Calculated properties

We ran r2SCAN on Ra₄Bi₂O₉ [No. 2] and found that its net magnetic moment μ is 0.00 Bohr magnetons per atom.

We ran r2SCAN on YFePdAs₂ [No. 156] and found that its mass density is 6.86 g/cm³, its energy above the lowest-energy combination of other phases is 97 meV/atom, its atomisation energy per atom is 4.50 eV per atom and its DOS at the Fermi level is 0.45 per eV per atom.

When Cr₂CuAs₂ [No. 63] is calculated with r2SCAN+rVV10, the maximum magnetic moment on an individual atom is 2.94 Bohr magnetons, the spontaneous magnetization is 0.00 T, the abs((N_↑ − N_↓)/(N_↑ + N_↓)) at E_F is 0.00 % and the energy by which FM order is favored over the best competing order is -60 meV per magnetic atom.

We ran r2SCAN on Zr4Ta2Mn7 [R-3m] and found that its atomic volume is 16.8 Å3/atom.

When the (331) surface of Co2FeSi [Fm-3m] is calculated with r2SCAN, the specific surface energy is 2.60 J m-2.

When Mn₃GaC [No. 221] (double counting: fixed, bands: r2scan, kelvin: 600) is calculated with r2SCAN+DMFT at 600 K with a fixed double counting, paramagnetic, the paramagnetic DMFT band gap is 0.0 eV and the DMFT local moment μ_loc (instantaneous) is 2.76 Bohr magnetons.

We ran r2SCAN on Ba₄CaGe [No. 129] and found that its spontaneous magnetization is 0.00 T.

We ran r2SCAN+U on LaTbO3 [Pnma] (no spin) and found that its enthalpy of formation is -3.84 eV per atom.